Computed values

We ran DFT-PBEsol on FrCrTe2 [R-3m] and found that its magnetic moment is 0.8 μB per atom.